Computed values

[GAM] Cu2Fe4NiPt5 (No. 139) (remark: doubtful: it includes the strain energy of another functional's geometry): mixing energy relative to Fe2Ni3Cu and Fe2Pt3Cu in the P4/mmm structure = 5.373 meV per atom